Compound  Space group  Case  Theory  Remark  Ca-43 hyperfine principal value with the smallest modulus [MHz]  Principal ⁴³Ca hyperfine coupling of middle magnitude [MHz]  Largest-magnitude principal value of the ⁴³Ca hyperfine tensor [MHz]
monoclinic HfO2  P21/c  Ca on Hf's site next to N on O's site, charge -2, spin 1/2, on the O site with 4 Hf at a mean 2.20 Å, about C1 symmetry, nucleus: Ca with 6 O at 2.18 to 2.36 Å and 1 N at 2.48 Å, part of the defect, 2.48 Å from the atom with the most spin  HSE06  the isotropic part lacks core polarization  -4.89  -4.93  -12.9
monoclinic zirconium(IV) oxide  P2_1/c  Ta_Zr–Ca_Zr, charge 0, spin 1/2, about C1 symmetry, nucleus: Ca with 7 O at 2.25 to 2.41 Å, part of the defect, 2.28 Å from the atom with the most spin  HSE06  this charge is never the stable one; the isotropic part lacks core polarization  2.38  2.93  3.01
wurtzite AlN  P63mc  Ca on Al's site next to Ca on Al's site, charge -1, spin 1/2, about Cs symmetry, nucleus: Ca with 5 N at 2.17 to 2.81 Å, part of the defect, 2.27 Å from the atom with the most spin  HSE06  the isotropic part lacks core polarization  1.80  2.03  -4.41